Within PBEsol, LaPdGa in No. 12 is found to have a DOS near EF (about ±0.2 eV) of 0.659 states/eV per atom, a G_Hill of 23.33 GPa, an aggregate Young's modulus Y (VRH) of 64.15 GPa, a Drude plasma energy ħω_p averaged over directions of 3.798 eV, a direction-averaged ρλ of 15.56 10⁻¹⁶ Ω m² and a ν_VRH of 0.375. PtNi₅ in No. 123 (in the unit cell of CoNi₅) was studied in HSEsol (remark: doubtful: the cell isn't fully relaxed), where its DOS near EF (about ±0.2 eV) equals 0.385 states/eV per atom, its spin polarisation in the vicinity of the Fermi level equals -44.15 % and its maximum site-projected spin moment equals 1.008 μ_B. Within BLYP, Lu in P63/mmc (+3% biaxial strain in the (11-20) plane) is found to have a DOS near EF (about ±0.2 eV) of 1.909 states/eV per atom, an average Fermi velocity of 2.629 10⁵ m/s, an E(ε) − E(0) of 15.11 meV/atom and a mean in-plane stress σ∥ (positive = tensile) of 2.577 GPa. Within SCAN, NbVIr₂ in No. 123 is found to have a DOS near EF (about ±0.2 eV) of 0.796 states/eV per atom and an average Fermi velocity of 4.275 10⁵ m/s. BaMgAg₂ in No. 166 was studied in r²SCAN, where its DOS near EF (about ±0.2 eV) equals 0.519 states/eV per atom and its average Fermi velocity equals 6.258 10⁵ m/s. Hf₃Rh in No. 225 was studied in LDA, where its DOS near EF (about ±0.2 eV) equals 1.196 states/eV per atom and its average Fermi velocity equals 3.968 10⁵ m/s. Within MGGAC, SnSeTe in No. 164 (in the unit cell of PtSeTe) is found to have a DOS near EF (about ±0.2 eV) of 0.326 states/eV per atom. Within r2SCAN-L, ThSi2-type BaGe₂ in No. 141 is found to have a DOS near EF (about ±0.2 eV) of 0.385 states/eV per atom. Ga₅P₃Sb₂ in No. 44 was studied in SOGGA11, where its DOS near EF (about ±0.2 eV) equals 0.028 states/eV per atom. Au₄SnIn in No. 65 was studied in r²SCAN, where its DOS near EF (about ±0.2 eV) equals 0.321 states/eV per atom, its Drude plasma energy ħω_p averaged over directions equals 7.667 eV and its direction-averaged ρλ equals 10.19 10⁻¹⁶ Ω m². Within PBEsol, RhAg in No. 164 (in the unit cell of RhPd) is found to have a DOS near EF (about ±0.2 eV) of 1.036 states/eV per atom, an average Fermi velocity of 3.539 10⁵ m/s, a Drude plasma energy ħω_p averaged over directions of 6.046 eV, an unscreened plasma energy in the basal plane of 6.386 eV, a c-axis Drude plasma frequency of 5.302 eV and a direction-averaged ρλ of 7.708 10⁻¹⁶ Ω m². Ti₃N₂ in No. 160 was studied in AM05, where its DOS near EF (about ±0.2 eV) equals 0.724 states/eV per atom. Within HSE12, Zr₂NbIn in No. 123 is found to have a DOS near EF (about ±0.2 eV) of 0.687 states/eV per atom and an average Fermi velocity of 4.671 10⁵ m/s. Hf₂Sn in No. 65 (under biaxial strain of +2% in the (100) plane) was studied in HSEsol, where its DOS near EF (about ±0.2 eV) equals 0.513 states/eV per atom, its E(ε) − E(0) equals 7.104 meV/atom and its mean in-plane stress σ∥ (positive = tensile) equals 2.732 GPa. Within PBEsol, Ta in Pm-3n is found to have a DOS near EF (about ±0.2 eV) of 1.039 states/eV per atom, a G_Hill of 58.97 GPa, an aggregate Young's modulus Y (VRH) of 161.5 GPa, an elastic tensor component C11 of 297.9 GPa, an elastic tensor component C12 of 160.8 GPa and an elastic tensor component C44 of 53.33 GPa. Experiment gives Ta (Im-3m) a Young's modulus of 186 GPa (wire). Experiment gives Ta (bcc, Im-3m) a shear modulus of 69.2 GPa. TaNi2Al in P4/mmm was studied in r2SCAN+rVV10, where its DOS near EF (about ±0.2 eV) equals 0.674 states/eV per atom.